Relaxed structures from a DFT study of these cases:
- a Si vacancy with added 3 H near the interface of Si4O5N2 on Si(001)
- a Si vacancy near the interface of Si4O5N2 on Si(001)

They can include metastable forms and reference structures, such as a clean host or a free molecule. Learned potentials proposed many of the starting structures, and made any amorphous part.

A periodic cell (H9N22O54Si153, charge +1), relaxed in r2SCAN:
238
Lattice="11.5491 0 0 0 11.5491 0 -0.5436 -0.5228 28.8671" pbc="T T T"
O 10.909 7.305 0.168
O 0.395 11.344 0.293
O 3.306 11.321 0.321
Si 10.3 11.42 0.488
Si 2.197 3.552 0.636
Si 9.296 3.851 0.585
O 5.156 6.021 0.588
Si 4.574 7.53 0.649
Si 4.948 11.25 0.624
Si 5.207 3.284 0.821
Si 9.462 7.447 1.004
Si 2.272 7.581 1.006
Si 1.845 11.345 1.111
Si 9.559 1.786 1.807
O 5.552 8.066 1.838
Si 5.471 5.233 2.034
Si 1.785 5.517 2.005
Si 9.546 9.581 1.952
Si 5.487 1.455 2.129
Si 1.834 1.822 2.219
Si 9.363 5.52 2.238
Si 5.532 9.658 2.283
Si 1.815 9.415 2.369
Si 7.583 1.713 3.258
Si 11.352 1.85 3.404
Si 7.379 5.603 3.423
Si 11.399 5.55 3.416
Si 7.614 9.647 3.384
Si 3.64 5.55 3.491
Si 11.334 9.447 3.502
Si 3.694 1.717 3.618
Si 3.684 9.556 3.731
Si 7.493 3.641 4.728
Si 7.492 7.606 4.702
Si 7.58 -0.074 4.814
Si 11.376 3.696 4.849
Si 11.352 7.488 4.799
Si 11.36 11.437 4.774
Si 3.695 3.678 4.903
Si 3.692 7.501 4.86
Si 3.638 11.438 5.04
Si 9.406 7.518 6.124
Si 1.743 3.672 6.225
Si 5.639 3.661 6.205
Si 9.413 3.691 6.153
Si 1.732 7.521 6.173
Si 5.632 7.543 6.173
Si 1.665 11.421 6.243
Si 5.653 11.412 6.212
Si 9.474 11.429 6.187
Si 5.645 5.614 7.542
Si 9.416 5.618 7.532
Si 1.708 9.458 7.522
Si 5.612 9.463 7.54
Si 9.444 9.458 7.499
Si 1.722 1.769 7.598
Si 5.621 1.754 7.58
Si 9.453 1.784 7.559
Si 1.743 5.617 7.566
Si 3.676 1.74 8.907
Si 7.532 1.747 8.926
Si 11.366 1.765 8.944
Si 3.695 5.62 8.905
Si 7.53 5.616 8.94
Si 11.353 5.62 8.914
Si 3.646 9.477 8.859
Si 7.536 9.456 8.894
Si 11.358 9.465 8.891
Si 3.683 3.664 10.248
Si 3.66 7.58 10.248
Si -0.17 -0.179 10.292
Si 3.663 -0.184 10.263
Si 7.532 -0.185 10.28
Si -0.175 3.682 10.277
Si 7.511 3.668 10.264
Si -0.174 7.571 10.267
Si 7.526 7.557 10.287
Si 5.583 -0.183 11.618
Si 9.454 -0.192 11.648
Si 1.769 3.649 11.62
Si 9.434 3.616 11.592
Si 5.588 3.677 11.625
Si 5.572 7.635 11.621
Si 9.467 7.58 11.629
Si 1.769 -0.194 11.667
Si 1.748 7.545 11.65
Si 9.471 5.573 12.829
Si 5.502 5.672 12.878
Si 1.75 1.738 13.028
Si 5.592 1.723 12.974
Si 9.422 1.719 13.011
Si 1.746 5.571 12.961
Si 1.821 9.449 13.075
Si 5.638 9.528 13.087
Si 9.456 9.478 13.066
Si 7.509 5.754 14.028
Si -0.22 5.401 14.239
Si -0.202 1.649 14.375
Si 7.484 1.703 14.37
Si 3.701 1.774 14.372
Si 3.64 5.672 14.36
Si -0.137 9.404 14.389
Si 3.746 9.481 14.505
Si 7.566 9.623 14.51
Si 7.33 3.839 15.271
Si -0.209 7.335 15.49
Si 7.555 7.535 15.558
Si 3.7 3.73 15.719
Si -0.195 -0.253 15.815
Si 3.745 -0.085 15.824
Si 11.202 3.529 15.775
Si 3.886 7.523 15.85
Si 7.625 -0.017 16.059
H 0.994 7.06 16.321
Si 9.038 3.847 16.761
Si 5.665 4.443 16.824
Si 9.455 7.075 16.786
H 2.78 7.505 16.832
Si 5.856 6.795 16.944
H 1.725 1.712 16.991
Si 1.726 3.379 16.953
Si 1.74 0.061 17.062
Si 5.588 -0.021 17.323
N 9.272 5.412 17.415
Si 9.678 -0.031 17.49
O 8.31 2.739 17.789
H 0.853 7.698 17.774
O 1.013 8.522 18.246
O 5.348 10.128 18.203
N 5.659 1.362 18.443
O 6.073 3.964 18.37
N 9.733 7.627 18.422
O 10.272 1.133 18.527
O 1.968 3.663 18.532
O 6.318 6.986 18.506
O 9.463 10.246 18.469
Si 6.917 2.598 18.632
Si 9.676 5.996 18.954
O 11.123 5.447 19.434
Si 9.385 8.948 19.435
Si 1.849 0.025 19.469
O 3.334 8.734 19.501
Si 4.402 9.961 19.539
N 3.569 -0.055 19.611
Si 1.715 8.55 19.703
Si 4.558 1.352 19.817
Si 7.142 7.065 19.906
Si 10.846 1.374 20.049
N 1.034 1.546 19.986
N 7.802 8.669 20.038
O 7.424 2.317 20.128
Si 1.935 3.074 20.072
N 8.476 5.911 20.138
N 1.219 10.147 20.244
O 1.321 7.162 20.542
N 3.495 2.556 20.593
O 7.538 -0.301 20.817
Si 0.436 5.755 20.78
O 10.391 9.082 20.756
O 5.387 9.696 20.793
O 10.541 0.068 20.939
O 10.14 2.573 20.883
O 1.359 4.371 20.938
H 6.126 6.837 20.933
Si 6.992 9.745 21.08
Si 7.061 1.19 21.262
Si -0.156 10.286 21.262
N 5.378 1.186 21.364
Si 9.02 5.664 21.749
N 10.764 5.907 22.017
H 2.908 0.55 22.094
Si 3.893 1.635 22.102
Si 9.268 2.696 22.28
O 8.636 4.178 22.262
O 8.021 1.662 22.469
O 8.1 6.73 22.544
O 7.284 9.287 22.615
O 0.405 10.46 22.773
Si 7.22 7.829 23.33
O 5.637 7.427 23.37
O 10.219 2.436 23.549
O 3.957 2.066 23.667
Si 10.976 6.189 23.718
H 1.239 4.717 23.758
O 10.825 7.772 24.07
Si 0.985 10.939 24.24
H 7.078 4.395 24.326
N 0.868 5.478 24.312
O 3.225 8.106 24.341
O 2.51 -0.042 24.368
O 9.65 5.564 24.438
Si 4.703 7.517 24.692
O 0.085 0.617 24.766
Si 3.581 1.051 24.933
N 7.841 7.761 24.923
Si 10.469 1.705 24.973
N 7.114 4.965 25.16
N 0.882 9.51 25.16
Si 8.39 6.097 25.317
O 4.911 0.274 25.427
O 4.598 6.03 25.371
Si 10.907 8.778 25.35
O 9.791 9.941 25.417
O 9.175 0.942 25.578
Si 2.202 8.522 25.554
N 5.381 8.62 25.825
O 10.906 2.858 25.998
Si 1.355 5.567 25.973
Si 7.061 8.838 26.041
N 7.269 10.558 26.021
O 3.027 1.964 26.144
Si 5.736 5.151 26.161
O 1.81 7.097 26.219
Si 8.893 11.034 26.231
O 2.484 4.486 26.396
Si 5.932 -0.077 26.658
O 10.868 7.936 26.724
O 2.97 9.397 26.661
N 5.104 3.678 26.789
N 8.876 6.159 26.941
Si 3.408 3.301 27.017
N 0.016 5.284 27.021
Si 4.461 9.104 27.178
O 6.492 1.302 27.299
Si -0.399 3.653 27.373
O 6.296 6.039 27.411
Si 10.46 6.531 27.431
O 7.46 8.385 27.556
O 9.231 11.034 27.822
Si 6.092 2.76 27.921
Si 7.628 6.797 27.946
N 5.108 10.54 27.887
O 0.74 2.834 28.165
O 4.377 7.888 28.221
O 7.461 3.443 28.448
O 9.934 3.655 28.407
H 1.21 7.312 28.519
N 3.2 2.991 28.73

A periodic cell (H9N22O54Si153, charge +1), relaxed in r2SCAN:
238
Lattice="11.5491 0 0 0 11.5491 0 -0.5436 -0.5228 28.8671" pbc="T T T"
O 10.91 7.302 0.165
O 0.397 11.345 0.291
O 3.308 11.32 0.318
Si 10.303 11.42 0.49
Si 2.199 3.552 0.64
Si 9.299 3.849 0.583
O 5.16 6.021 0.588
Si 4.577 7.53 0.649
Si 4.949 11.249 0.626
Si 5.207 3.284 0.824
Si 9.464 7.447 1.005
Si 2.275 7.582 1.006
Si 1.848 11.345 1.112
Si 9.559 1.786 1.809
O 5.555 8.068 1.836
Si 5.473 5.235 2.036
Si 1.786 5.518 2.007
Si 9.546 9.581 1.954
Si 5.487 1.455 2.132
Si 1.834 1.822 2.221
Si 9.366 5.52 2.237
Si 5.531 9.659 2.287
Si 1.815 9.416 2.37
Si 7.582 1.714 3.262
Si 11.352 1.851 3.407
Si 7.381 5.603 3.425
Si 11.4 5.553 3.42
Si 7.613 9.649 3.389
Si 3.64 5.552 3.494
Si 11.334 9.449 3.506
Si 3.692 1.718 3.622
Si 3.682 9.557 3.733
Si 7.492 3.643 4.733
Si 7.491 7.607 4.705
Si 7.578 -0.072 4.819
Si 11.351 7.49 4.804
Si 11.357 11.439 4.78
Si 3.692 3.68 4.906
Si 11.374 3.697 4.852
Si 3.689 7.502 4.864
Si 3.634 11.439 5.044
Si 9.403 7.52 6.13
Si 1.74 3.675 6.231
Si 5.634 3.664 6.209
Si 9.411 3.693 6.158
Si 1.729 7.524 6.18
Si 5.629 7.545 6.177
Si 5.648 11.414 6.217
Si 9.471 11.433 6.195
Si 1.662 11.425 6.251
Si 5.638 5.617 7.546
Si 9.412 5.62 7.538
Si 1.704 9.462 7.531
Si 5.606 9.466 7.546
Si 9.439 9.46 7.506
Si 1.718 1.773 7.608
Si 5.613 1.758 7.583
Si 9.449 1.788 7.569
Si 1.738 5.619 7.573
Si 3.672 1.746 8.919
Si 7.522 1.753 8.93
Si 3.69 5.625 8.913
Si 7.523 5.619 8.944
Si 11.348 5.623 8.921
Si 3.641 9.479 8.87
Si 7.528 9.459 8.9
Si 11.352 9.468 8.899
Si 11.362 1.77 8.957
Si -0.173 -0.178 10.303
Si 3.659 -0.18 10.274
Si 7.519 -0.179 10.282
Si -0.18 3.69 10.291
Si 3.679 3.671 10.261
Si 7.494 3.672 10.27
Si -0.177 7.573 10.275
Si 3.653 7.582 10.26
Si 7.511 7.559 10.292
Si 5.579 -0.185 11.632
Si 9.44 -0.183 11.647
Si 9.417 3.624 11.592
Si 1.766 3.661 11.637
Si 5.58 3.698 11.648
Si 5.563 7.635 11.636
Si 9.456 7.584 11.626
Si 1.766 -0.2 11.681
Si 1.741 7.545 11.665
Si 9.441 5.579 12.83
Si 5.455 5.688 12.919
Si 1.748 1.741 13.032
Si 5.584 1.73 12.976
Si 9.412 1.728 13.013
Si 1.76 5.577 12.989
Si 1.84 9.444 13.095
Si 5.604 9.526 13.105
Si 9.437 9.485 13.059
Si 7.485 5.779 14.043
Si -0.24 5.401 14.217
Si -0.21 1.66 14.374
Si 7.477 1.721 14.376
Si 3.698 1.772 14.378
Si 3.617 5.75 14.445
Si -0.151 9.41 14.362
Si 7.552 9.624 14.505
Si 3.745 9.383 14.565
Si 7.301 3.861 15.278
Si -0.212 7.342 15.452
Si 7.465 7.558 15.598
Si 3.684 3.736 15.711
Si -0.196 -0.253 15.799
Si 3.75 -0.117 15.794
Si 11.196 3.542 15.777
Si 7.618 -0.016 16.052
Si 3.604 7.515 16.069
H 1 7.073 16.26
Si 9.022 3.848 16.747
Si 9.426 7.042 16.688
Si 5.63 4.462 16.829
Si 5.709 6.826 16.933
Si 1.753 0.056 17.029
H 1.715 1.707 16.989
Si 1.726 3.385 16.954
Si 5.58 -0.026 17.306
N 9.272 5.433 17.419
Si 9.68 -0.03 17.47
H 1.807 7.931 17.555
O 8.307 2.754 17.794
O 1.15 8.253 18.234
O 5.367 10.125 18.203
H 10.969 7.849 18.276
N 5.651 1.356 18.435
O 6.063 3.969 18.373
N 9.954 7.654 18.427
O 10.26 1.12 18.53
O 1.96 3.643 18.544
O 6.282 6.968 18.493
O 9.515 10.222 18.456
Si 6.902 2.6 18.62
Si 9.735 5.947 18.946
Si 1.851 -0.013 19.427
O 11.17 5.425 19.441
O 3.379 8.699 19.538
Si 9.384 8.986 19.475
Si 4.423 9.948 19.533
N 3.568 -0.086 19.611
Si 1.772 8.488 19.722
Si 4.558 1.327 19.808
Si 7.12 7.038 19.868
Si 10.857 1.35 20.041
N 1.043 1.507 19.977
N 7.804 8.647 19.977
O 7.42 2.31 20.114
Si 1.942 3.039 20.072
N 8.519 5.952 20.102
N 1.202 10.086 20.186
N 3.501 2.526 20.594
O 1.336 7.145 20.615
O 7.562 -0.317 20.781
Si 0.469 5.725 20.809
O 10.382 9.07 20.785
O 5.41 9.679 20.786
O 10.559 0.04 20.931
O 10.158 2.551 20.878
H 6.149 6.808 20.934
O 1.37 4.332 20.959
Si 7.009 9.733 21.049
Si 7.069 1.173 21.238
Si -0.125 10.269 21.258
N 5.388 1.15 21.354
Si 9.034 5.665 21.732
N 10.771 5.891 22.016
H 2.926 0.515 22.099
Si 3.906 1.605 22.1
O 8.633 4.172 22.204
Si 9.27 2.689 22.261
O 8.031 1.644 22.446
O 8.101 6.718 22.523
O 7.327 9.266 22.573
O 0.462 10.445 22.752
Si 7.232 7.823 23.317
O 5.645 7.443 23.358
O 10.203 2.455 23.548
O 3.972 2.052 23.659
Si 10.978 6.18 23.721
H 1.196 4.665 23.783
O 10.832 7.764 24.07
Si 1.001 10.937 24.234
H 7.079 4.388 24.324
N 0.87 5.466 24.309
O 3.233 8.108 24.333
O 2.52 -0.044 24.377
O 9.643 5.556 24.422
O 0.081 0.615 24.72
Si 4.711 7.52 24.686
Si 3.594 1.051 24.936
N 7.848 7.759 24.91
Si 10.472 1.707 24.961
N 7.115 4.962 25.155
N 0.886 9.509 25.155
Si 8.392 6.092 25.314
O 4.921 0.273 25.43
O 4.606 6.031 25.358
Si 10.913 8.774 25.35
O 9.797 9.938 25.412
Si 2.209 8.521 25.547
O 9.186 0.939 25.574
N 5.388 8.62 25.82
O 10.928 2.85 25.989
Si 1.358 5.563 25.971
Si 7.068 8.837 26.033
N 7.277 10.558 26.017
O 3.033 1.968 26.139
Si 5.738 5.149 26.158
O 1.81 7.094 26.204
Si 8.901 11.032 26.231
O 2.489 4.486 26.394
Si 5.941 -0.079 26.663
O 10.874 7.933 26.722
O 2.977 9.393 26.656
N 5.107 3.678 26.789
N 8.88 6.157 26.935
Si 3.412 3.302 27.02
N 0.017 5.279 27.018
Si 4.468 9.102 27.177
O 6.498 1.302 27.302
Si -0.395 3.646 27.37
O 6.3 6.042 27.402
Si 10.464 6.527 27.43
O 7.471 8.383 27.545
O 9.237 11.033 27.819
Si 6.093 2.76 27.925
Si 7.633 6.795 27.943
N 5.114 10.537 27.887
O 0.743 2.833 28.167
O 4.381 7.882 28.215
O 9.928 3.643 28.388
O 7.459 3.448 28.452
H 1.213 7.31 28.518
N 3.201 2.992 28.73

A periodic cell (H9N22O54Si153, charge +1), relaxed in r2SCAN:
238
Lattice="11.5491 0 0 0 11.5491 0 -0.5436 -0.5228 28.8671" pbc="T T T"
O 10.915 7.304 0.177
O 0.392 11.345 0.294
O 3.304 11.321 0.318
Si 10.299 11.418 0.493
Si 2.2 3.549 0.636
Si 9.301 3.848 0.584
O 5.149 6.019 0.586
Si 4.569 7.529 0.648
Si 4.945 11.248 0.623
Si 5.211 3.281 0.825
Si 9.466 7.447 1.01
Si 2.267 7.584 1.004
Si 1.844 11.345 1.111
Si 9.555 1.785 1.808
O 5.545 8.065 1.84
Si 5.467 5.235 2.032
Si 1.781 5.518 2
Si 9.542 9.581 1.954
Si 5.483 1.452 2.131
Si 1.83 1.822 2.218
Si 9.363 5.518 2.237
Si 5.525 9.657 2.282
Si 1.809 9.417 2.368
Si 7.577 1.715 3.257
Si 11.347 1.853 3.403
Si 7.374 5.607 3.417
Si 11.397 5.553 3.415
Si 7.607 9.65 3.382
Si 3.633 5.553 3.487
Si 11.329 9.451 3.503
Si 3.687 1.719 3.618
Si 3.676 9.559 3.73
Si 7.482 3.646 4.722
Si 7.483 7.609 4.697
Si 7.569 -0.071 4.811
Si 11.367 3.699 4.846
Si 11.344 7.491 4.797
Si 11.35 11.442 4.775
Si 3.683 3.683 4.898
Si 3.682 7.503 4.857
Si 3.627 11.441 5.038
Si 9.399 3.697 6.144
Si 9.395 7.523 6.12
Si 1.732 3.677 6.222
Si 5.626 3.669 6.197
Si 1.721 7.526 6.171
Si 5.621 7.548 6.169
Si 1.655 11.427 6.242
Si 5.642 11.418 6.208
Si 9.462 11.436 6.184
Si 5.629 5.62 7.536
Si 9.4 5.622 7.525
Si 1.693 9.464 7.52
Si 5.597 9.469 7.534
Si 9.428 9.464 7.493
Si 1.709 1.776 7.596
Si 5.603 1.764 7.57
Si 9.433 1.794 7.552
Si 1.728 5.621 7.563
Si 3.664 1.751 8.904
Si 7.509 1.761 8.917
Si 11.345 1.778 8.932
Si 3.679 5.627 8.901
Si 7.512 5.621 8.933
Si 11.335 5.625 8.907
Si 3.631 9.485 8.856
Si 7.519 9.464 8.888
Si 11.339 9.473 8.884
Si 3.669 3.673 10.248
Si 3.638 7.587 10.243
Si 3.647 -0.173 10.257
Si 7.501 -0.171 10.266
Si 11.351 -0.164 10.275
Si -0.193 3.689 10.272
Si 7.488 3.677 10.262
Si 7.504 7.563 10.276
Si 11.351 7.577 10.256
Si 1.74 -0.171 11.641
Si 5.562 -0.179 11.621
Si 9.421 -0.168 11.626
Si 9.414 3.625 11.583
Si 1.752 3.659 11.616
Si 5.57 3.693 11.634
Si 1.721 7.554 11.638
Si 5.551 7.641 11.611
Si 9.441 7.588 11.618
Si 9.453 5.579 12.819
Si 5.477 5.694 12.889
Si 1.733 1.746 13.023
Si 5.576 1.732 12.973
Si 9.403 1.732 13.008
Si 1.725 5.58 12.953
Si 1.767 9.475 13.036
Si 9.403 9.503 13.033
Si 5.588 9.523 13.086
Si 7.496 5.763 14.025
Si -0.242 5.426 14.232
Si -0.197 9.435 14.339
Si -0.219 1.663 14.371
Si 7.468 1.712 14.373
Si 3.687 1.768 14.369
Si 3.614 5.715 14.371
Si 3.674 9.448 14.476
Si 7.529 9.643 14.496
Si 7.321 3.851 15.277
Si -0.194 7.384 15.452
Si 7.623 7.557 15.542
Si 3.654 3.743 15.694
Si -0.217 -0.247 15.801
Si 3.727 -0.111 15.804
Si 11.187 3.545 15.767
Si 3.3 7.544 15.885
Si 7.608 -0.015 16.061
H 1.177 7.232 16.061
Si 9.033 3.859 16.768
Si 5.617 4.406 16.81
Si 9.522 7.088 16.808
H 4.747 7.615 16.762
Si 1.729 0.051 17.041
H 1.707 1.708 16.976
Si 1.703 3.377 16.956
Si 6.036 6.718 16.983
Si 5.57 -0.045 17.319
N 9.291 5.423 17.424
Si 9.669 -0.039 17.493
H 1.833 7.945 17.554
O 8.295 2.752 17.791
O 1.184 8.339 18.182
O 5.346 10.106 18.208
N 5.649 1.338 18.44
O 6.031 3.936 18.356
N 9.763 7.626 18.446
O 10.257 1.125 18.532
O 1.964 3.642 18.534
O 6.444 6.884 18.533
O 9.468 10.235 18.473
Si 6.899 2.584 18.627
Si 9.71 5.991 18.969
Si 1.841 -0.007 19.443
Si 9.396 8.943 19.45
O 11.143 5.42 19.452
N 3.56 -0.083 19.612
O 3.377 8.696 19.561
Si 4.415 9.944 19.558
Si 1.75 8.5 19.688
Si 4.551 1.326 19.816
N 1.034 1.518 19.977
Si 7.201 7.042 19.962
Si 10.846 1.353 20.051
O 7.407 2.314 20.125
Si 1.934 3.049 20.072
N 7.815 8.661 20.054
N 8.524 5.897 20.168
N 1.196 10.098 20.187
N 3.494 2.532 20.59
O 1.328 7.151 20.578
O 7.557 -0.303 20.82
Si 0.458 5.738 20.793
O 10.387 9.065 20.78
O 5.408 9.704 20.808
O 10.555 0.044 20.941
O 10.138 2.55 20.887
O 1.373 4.346 20.948
H 6.149 6.826 20.954
Si 7.011 9.744 21.094
Si 7.059 1.183 21.26
Si -0.138 10.261 21.256
N 5.376 1.161 21.362
Si 9.054 5.648 21.778
N 10.791 5.886 22.037
H 2.907 0.533 22.099
Si 3.893 1.618 22.102
Si 9.271 2.681 22.285
O 8.649 4.167 22.282
O 8.014 1.659 22.47
O 8.123 6.725 22.553
O 7.304 9.283 22.628
O 0.453 10.447 22.754
Si 7.239 7.823 23.34
O 5.655 7.422 23.375
O 10.224 2.417 23.55
O 3.964 2.057 23.664
Si 10.996 6.18 23.734
H 1.27 4.723 23.768
O 10.834 7.764 24.078
Si 1.003 10.928 24.233
H 7.096 4.382 24.338
N 0.887 5.473 24.329
O 3.237 8.095 24.343
O 2.525 -0.051 24.374
O 9.665 5.557 24.45
Si 4.716 7.51 24.695
O 0.092 0.6 24.754
Si 3.592 1.047 24.936
N 7.854 7.753 24.933
Si 10.482 1.692 24.974
N 7.127 4.958 25.167
N 0.892 9.501 25.157
Si 8.403 6.089 25.327
O 4.923 0.274 25.431
O 4.611 6.022 25.372
Si 10.918 8.771 25.357
O 9.801 9.934 25.424
O 9.189 0.935 25.585
Si 2.213 8.516 25.555
N 5.391 8.614 25.828
O 10.924 2.849 25.994
Si 1.369 5.565 25.988
Si 7.07 8.832 26.047
N 7.277 10.553 26.024
O 3.035 1.962 26.143
Si 5.747 5.144 26.166
O 1.824 7.095 26.232
Si 8.901 11.027 26.236
O 2.497 4.485 26.409
Si 5.942 -0.081 26.663
O 10.88 7.931 26.732
O 2.98 9.398 26.657
N 5.113 3.671 26.793
Si 3.417 3.296 27.022
N 0.024 5.278 27.029
N 8.885 6.154 26.951
Si 4.469 9.102 27.179
O 6.503 1.297 27.308
Si -0.392 3.645 27.372
O 6.303 6.035 27.416
Si 10.469 6.527 27.441
O 7.467 8.382 27.562
O 9.23 11.028 27.827
Si 6.099 2.755 27.926
N 5.114 10.537 27.89
Si 7.635 6.793 27.952
O 0.748 2.826 28.163
O 4.379 7.885 28.22
O 9.938 3.641 28.401
O 7.465 3.445 28.45
H 1.207 7.32 28.518
N 3.205 2.985 28.733

A periodic cell (H9N22O54Si153, charge +1), relaxed in r2SCAN:
238
Lattice="11.5491 0 0 0 11.5491 0 -0.5436 -0.5228 28.8671" pbc="T T T"
O 10.906 7.31 0.175
O 3.304 11.328 0.324
O 0.392 11.352 0.295
Si 10.298 11.427 0.492
Si 2.194 3.557 0.64
Si 9.293 3.857 0.591
O 5.151 6.027 0.591
Si 4.945 11.255 0.627
Si 4.57 7.537 0.652
Si 5.204 3.289 0.827
Si 9.458 7.455 1.01
Si 2.268 7.59 1.01
Si 1.843 11.352 1.115
Si 9.556 1.792 1.812
O 5.549 8.073 1.841
Si 5.467 5.241 2.038
Si 1.782 5.525 2.008
Si 9.543 9.589 1.957
Si 5.485 1.46 2.134
Si 1.831 1.829 2.223
Si 9.359 5.528 2.243
Si 5.528 9.664 2.286
Si 1.812 9.423 2.373
Si 7.58 1.721 3.263
Si 11.349 1.859 3.409
Si 7.375 5.612 3.427
Si 11.396 5.56 3.42
Si 7.61 9.656 3.388
Si 3.636 5.559 3.495
Si 11.331 9.457 3.507
Si 3.691 1.725 3.623
Si 3.681 9.565 3.734
Si 7.49 3.65 4.732
Si 7.489 7.615 4.705
Si 7.577 -0.065 4.818
Si 11.35 7.498 4.803
Si 11.357 11.447 4.78
Si 3.691 3.687 4.906
Si 11.373 3.705 4.853
Si 3.689 7.51 4.864
Si 3.635 11.447 5.045
Si 9.403 7.528 6.128
Si 9.471 -0.11 6.192
Si 1.74 3.682 6.229
Si 5.635 3.671 6.208
Si 9.41 3.701 6.156
Si 1.729 7.531 6.178
Si 5.629 7.553 6.177
Si 1.662 11.432 6.248
Si 5.65 11.422 6.217
Si 5.642 5.625 7.545
Si 9.413 5.629 7.535
Si 1.706 9.469 7.528
Si 5.609 9.474 7.544
Si 9.441 9.468 7.503
Si 1.72 1.78 7.603
Si 5.617 1.766 7.582
Si 9.45 1.795 7.563
Si 1.74 5.627 7.57
Si 3.675 1.753 8.913
Si 7.527 1.761 8.929
Si 11.363 1.777 8.947
Si 3.693 5.632 8.909
Si 7.526 5.627 8.943
Si 11.35 5.631 8.917
Si 3.644 9.488 8.865
Si 7.532 9.468 8.899
Si 11.355 9.477 8.895
Si -0.173 -0.167 10.295
Si 3.662 -0.171 10.269
Si 7.527 -0.171 10.281
Si -0.178 3.694 10.281
Si 3.683 3.677 10.254
Si 7.508 3.68 10.269
Si -0.176 7.582 10.27
Si 3.658 7.591 10.254
Si 7.522 7.568 10.29
Si 5.583 -0.17 11.625
Si 9.448 -0.175 11.647
Si 9.431 3.631 11.595
Si 1.767 3.663 11.623
Si 5.588 3.694 11.635
Si 5.569 7.645 11.626
Si 9.464 7.591 11.63
Si 1.767 -0.181 11.669
Si 1.745 7.557 11.654
Si 9.47 5.586 12.834
Si 5.501 5.688 12.893
Si 5.591 1.738 12.981
Si 9.421 1.734 13.013
Si 1.747 1.752 13.031
Si 1.744 5.582 12.965
Si 1.816 9.463 13.075
Si 5.634 9.539 13.093
Si 9.447 9.494 13.061
Si 7.512 5.772 14.04
Si -0.221 5.421 14.243
Si -0.205 1.665 14.379
Si 7.487 1.72 14.376
Si 3.698 1.788 14.375
Si 3.635 5.688 14.37
Si -0.149 9.416 14.377
Si 3.742 9.488 14.507
Si 7.566 9.631 14.513
Si 7.335 3.856 15.281
Si -0.17 7.357 15.488
Si 7.567 7.551 15.58
Si 3.696 3.742 15.725
Si -0.199 -0.244 15.809
Si 3.741 -0.075 15.819
Si 11.203 3.546 15.779
Si 3.873 7.536 15.865
Si 7.624 -0.007 16.058
H 1.031 7.153 16.316
Si 9.044 3.866 16.772
Si 5.662 4.45 16.828
Si 9.493 7.088 16.78
H 2.769 7.529 16.849
Si 5.853 6.803 16.944
H 1.716 1.718 17
Si 1.723 3.394 16.964
Si 1.737 0.069 17.057
Si 5.585 -0.013 17.316
N 9.297 5.436 17.426
Si 9.677 -0.025 17.488
O 8.314 2.76 17.801
O 5.347 10.129 18.187
H 0.111 8.02 18.262
O 1.052 8.293 18.265
N 5.658 1.363 18.444
O 6.068 3.968 18.375
N 9.839 7.651 18.432
O 10.269 1.135 18.53
O 1.965 3.659 18.547
O 6.316 6.976 18.509
O 9.473 10.245 18.469
Si 6.914 2.603 18.634
Si 9.719 6.005 18.963
Si 9.384 8.957 19.446
Si 1.846 0.009 19.466
O 11.153 5.45 19.459
O 3.319 8.731 19.453
Si 4.396 9.952 19.517
N 3.567 -0.065 19.607
Si 1.717 8.51 19.72
Si 4.557 1.342 19.817
Si 7.146 7.051 19.903
N 1.036 1.533 19.989
N 7.801 8.661 20.018
Si 10.848 1.369 20.051
O 7.421 2.313 20.129
Si 1.936 3.063 20.082
N 8.503 5.928 20.132
N 1.215 10.126 20.241
N 3.497 2.544 20.597
O 1.336 7.162 20.636
O 7.531 -0.312 20.803
Si 0.456 5.747 20.816
O 10.384 9.082 20.77
O 5.379 9.671 20.769
O 10.542 0.061 20.937
O 10.145 2.568 20.886
H 6.14 6.819 20.937
O 1.367 4.354 20.963
Si 6.983 9.734 21.063
Si 7.061 1.179 21.257
Si -0.151 10.284 21.268
N 5.379 1.17 21.365
Si 9.026 5.661 21.752
N 10.764 5.895 22.034
H 2.912 0.536 22.098
Si 3.895 1.624 22.105
O 8.628 4.173 22.249
Si 9.266 2.692 22.278
O 8.025 1.648 22.463
O 8.096 6.722 22.544
O 7.277 9.275 22.596
O 0.409 10.465 22.777
Si 7.216 7.823 23.327
O 5.632 7.424 23.372
O 10.211 2.441 23.553
O 3.958 2.063 23.667
Si 10.972 6.185 23.732
H 1.222 4.7 23.779
O 10.822 7.769 24.082
Si 0.983 10.945 24.246
H 7.074 4.396 24.335
N 0.866 5.476 24.323
O 3.222 8.108 24.344
O 2.507 -0.038 24.376
O 9.643 5.561 24.445
Si 4.699 7.519 24.696
O 0.081 0.623 24.768
Si 3.58 1.055 24.938
N 7.837 7.764 24.92
Si 10.464 1.711 24.977
N 7.109 4.969 25.167
N 0.878 9.514 25.164
Si 8.386 6.1 25.323
O 4.909 0.278 25.432
O 4.594 6.034 25.378
Si 10.905 8.78 25.358
O 9.788 9.944 25.421
O 9.172 0.945 25.581
Si 2.199 8.527 25.557
N 5.378 8.624 25.826
O 10.899 2.864 26.003
Si 1.353 5.571 25.982
Si 7.058 8.842 26.04
N 7.267 10.562 26.023
O 3.025 1.971 26.145
Si 5.732 5.155 26.168
O 1.806 7.102 26.223
Si 8.891 11.037 26.235
O 2.482 4.492 26.407
Si 5.931 -0.073 26.663
O 10.867 7.943 26.734
O 2.969 9.402 26.663
N 5.102 3.682 26.795
N 8.873 6.166 26.946
Si 3.406 3.306 27.023
N 0.013 5.289 27.029
Si 4.46 9.109 27.181
O 6.49 1.306 27.305
Si -0.403 3.657 27.379
O 6.293 6.045 27.417
Si 10.457 6.536 27.438
O 7.458 8.391 27.555
O 9.227 11.039 27.826
Si 6.09 2.764 27.927
N 5.107 10.544 27.891
Si 7.625 6.804 27.951
O 0.738 2.838 28.168
O 4.374 7.892 28.222
O 9.931 3.661 28.413
O 7.458 3.448 28.453
H 1.205 7.322 28.524
N 3.197 2.994 28.735
